DFT results

Within r2SCAN+rVV10, HfP2S7 (Fddd, #70) is found to have an average Bader charge of Hf of 2.23 e, an average Bader charge of P of 1.60 e and an average Bader charge of S of -0.78 e.
Within r2SCAN, BaCaPtSi3 (Fmmm, #69) is found to have an average Bader charge of Ba of 1.26 e, an average Bader charge of Ca of 1.44 e, an average Bader charge of Pt of -1.60 e and an average Bader charge of Si of -0.37 e.
CaMn2(P2O7)2 (P1, #1) was studied in r2SCAN+U, where its average Bader charge of Ca equals 1.68 e, its average Bader charge of Mn equals 1.97 e, its average Bader charge of P equals 3.89 e and its average Bader charge of O equals -1.51 e.
Sc3Cu2 (P4/mbm, #127) was studied in r2SCAN, where its average Bader charge of Sc equals 1.26 e and its average Bader charge of Cu equals -1.89 e.